Formula & System & Theory & d(Si-C) of the new bond, product [angstrom] & d(F-C) of the new bond, product [angstrom] \\
\hline
otherwise H-covered 4H-SiC(000-1) & reaction SiF4(g) → SiF3* + F* (dissociative adsorption) at two neighbouring top atoms (bare C and bare C), lateral cell area of 0.98 nm² & r²SCAN+rVV10 & 1.82 & 1.46 \\